Simulation summary

The S 2p3/2 level in 2H-MoS2 in No. 194 was studied in HSE, where its core-level binding energy referenced to the VBM equals 161.39 eV.
Within r²SCAN, the Mg 2p level in Mg2 O3 V1 in No. 164 (reference: magnesium, in space group 194) is found to have a core-level binding energy referenced to the VBM of 51.25 eV, a binding energy shift ΔE_B of 1.75 eV, an initial-state core-level shift of -0.33 eV and a final-state contribution to the core-level shift of 2.08 eV.
Within r²SCAN, the Se 3d level in ordered CdTe0.875Se0.125 in No. 216 (reference: 2H-NbSe2, in space group 194) is found to have a core-level binding energy referenced to the VBM of 53.49 eV, a binding energy shift ΔE_B of 0.39 eV, an initial-state core-level shift of -0.12 eV and a final-state contribution to the core-level shift of 0.51 eV.
The Al 2p3/2 level in cubic perovskite LaAlO3 was studied in HSE, where its core-level binding energy referenced to the VBM equals 70.86 eV.
The O 1s core level of KInO in C2/m was studied in HSE, where its core-level binding energy referenced to the VBM equals 528.49 eV.
The Se 3d5/2 level in gamma-SeO2 was studied in HSE, where its core-level binding energy referenced to the VBM equals 55.62 eV.
The Si 2p core level of Mn4Si7 in P-4c2 (reference: silicon, in space group 227) was studied in r²SCAN, where its core-level binding energy referenced to the VBM equals 99.07 eV, its binding energy shift ΔE_B equals 0.28 eV, its initial-state core-level shift equals 0.40 eV and its final-state contribution to the core-level shift equals -0.12 eV.
The Al 2p core level of GaAl7N8 in Cm (reference: aluminium, in space group 225) was studied in r²SCAN, where its core-level binding energy referenced to the VBM equals 71.41 eV, its binding energy shift ΔE_B equals -1.29 eV, its initial-state core-level shift equals -3.13 eV and its final-state contribution to the core-level shift equals 1.85 eV.
The Pt 4f7/2 level in Pt1 S1 in No. 131 was studied in HSE, where its core-level binding energy referenced to the VBM equals 70.33 eV.
The Sc 2p level in perovskite LaScO3 (reference: scandium, in space group 194) was studied in r²SCAN, where its core-level binding energy referenced to the VBM equals 397.96 eV, its binding energy shift ΔE_B equals -0.34 eV, its initial-state core-level shift equals -2.95 eV and its final-state contribution to the core-level shift equals 2.61 eV.
The O 1s level in t-LaVO4 was studied in HSE, where its core-level binding energy referenced to the VBM equals 526.30 eV.
The O 1s level in monoclinic V2O3 was studied in HSE, where its core-level binding energy referenced to the VBM equals 528.29 eV.
Within r²SCAN, the Te 3d level in Hf1 O8 Te3 in No. 206 (reference: NiTe2, in space group 164) is found to have a core-level binding energy referenced to the VBM of 574.57 eV, a binding energy shift ΔE_B of 1.95 eV, an initial-state core-level shift of -0.17 eV and a final-state contribution to the core-level shift of 2.12 eV.
Within HSE, the Ta 4f7/2 level in B-Ta2O5 in No. 15 is found to have a core-level binding energy referenced to the VBM of 22.70 eV.
The Hg 4f7/2 level in orthorhombic HgO was studied in HSE, where its core-level binding energy referenced to the VBM equals 97.27 eV.
Within r²SCAN, the Se 3d core level of zinc-blende ZnSe in F-43m (reference: 2H-NbSe2, in space group 194) is found to have a core-level binding energy referenced to the VBM of 53.45 eV, a binding energy shift ΔE_B of 0.35 eV, an initial-state core-level shift of -0.43 eV and a final-state contribution to the core-level shift of 0.78 eV.
The Te 3d5/2 level in O7 S1 Te2 in No. 31 was studied in HSE, where its core-level binding energy referenced to the VBM equals 571.48 eV.
Within r²SCAN, the Ti 2p level in ordered Ba0.5Sr0.5TiO3 in No. 107 (reference: titanium, in space group 194) is found to have a core-level binding energy referenced to the VBM of 455.48 eV, a binding energy shift ΔE_B of 1.68 eV, an initial-state core-level shift of -0.07 eV and a final-state contribution to the core-level shift of 1.75 eV.
Within HSE, the O 1s level in Ba1 Mn2 O14 P4 in No. 2 is found to have a core-level binding energy referenced to the VBM of 528.29 eV.
Within r²SCAN, the Si 2p level in orthorhombic BeSiN2 (reference: silicon, in space group 227) is found to have a core-level binding energy referenced to the VBM of 99.07 eV, a binding energy shift ΔE_B of 0.28 eV, an initial-state core-level shift of -1.23 eV and a final-state contribution to the core-level shift of 1.51 eV.
Within HSE, the Cd 3d5/2 core level of CdCN2 in R-3m is found to have a core-level binding energy referenced to the VBM of 401.42 eV.
The Sn 3d level in ordered Sn0.125Ge0.875Te in No. 160 (reference: white tin, in space group 141) was studied in r²SCAN, where its core-level binding energy referenced to the VBM equals 485.62 eV, its binding energy shift ΔE_B equals 0.72 eV, its initial-state core-level shift equals 0.30 eV and its final-state contribution to the core-level shift equals 0.43 eV.
Within r²SCAN, the Zn 2p core level of ZnWO4 in P2/c (reference: zinc, in space group 194) is found to have a core-level binding energy referenced to the VBM of 1019.29 eV, a binding energy shift ΔE_B of -2.51 eV, an initial-state core-level shift of -4.51 eV and a final-state contribution to the core-level shift of 2.00 eV.
The O 1s level in Nb3 O6 Ti1 in No. 148 (reference: IrO2, in space group 136) was studied in r²SCAN, where its core-level binding energy referenced to the VBM equals 530.31 eV, its binding energy shift ΔE_B equals 0.31 eV, its initial-state core-level shift equals -0.57 eV and its final-state contribution to the core-level shift equals 0.88 eV.
The Rb 3d5/2 level in F6 Rb2 Zr1 in No. 164 was studied in HSE, where its core-level binding energy referenced to the VBM equals 103.90 eV.
Within r²SCAN, the Si 2p level in beta′-Mg9Si5 (reference: silicon, in space group 227) is found to have a core-level binding energy referenced to the VBM of 98.27 eV, a binding energy shift ΔE_B of -0.52 eV, an initial-state core-level shift of -0.16 eV and a final-state contribution to the core-level shift of -0.35 eV.
The P 2p3/2 level in Ag3 P1 Se4 in No. 31 was studied in HSE, where its core-level binding energy referenced to the VBM equals 130.84 eV.
Within r²SCAN, the Si 2p level in α-cristobalite SiO2 (reference: silicon, in space group 227) is found to have a core-level binding energy referenced to the VBM of 100.15 eV, a binding energy shift ΔE_B of 1.36 eV, an initial-state core-level shift of -1.51 eV and a final-state contribution to the core-level shift of 2.86 eV.
Within r²SCAN, the O 1s core level of HfGeO4 in I41/a (reference: IrO2, in space group 136) is found to have a core-level binding energy referenced to the VBM of 528.47 eV, a binding energy shift ΔE_B of -1.53 eV, an initial-state core-level shift of -3.38 eV and a final-state contribution to the core-level shift of 1.85 eV.
Within r²SCAN, the N 1s level in ordered In0.5Al0.5N in No. 26 (reference: TiN, in space group 225) is found to have a core-level binding energy referenced to the VBM of 395.06 eV, a binding energy shift ΔE_B of -2.11 eV, an initial-state core-level shift of -2.94 eV and a final-state contribution to the core-level shift of 0.83 eV.
Within r²SCAN, the Ge 3d level in chalcopyrite ZnGeAs2 in No. 122 (reference: germanium, in space group 227) is found to have a core-level binding energy referenced to the VBM of 29.82 eV, a binding energy shift ΔE_B of 0.46 eV, an initial-state core-level shift of 0.42 eV and a final-state contribution to the core-level shift of 0.05 eV.
The O 1s core level of Y3ScO6 in R-3 (reference: IrO2, in space group 136) was studied in r²SCAN, where its core-level binding energy referenced to the VBM equals 527.42 eV, its binding energy shift ΔE_B equals -2.58 eV, its initial-state core-level shift equals -4.26 eV and its final-state contribution to the core-level shift equals 1.68 eV.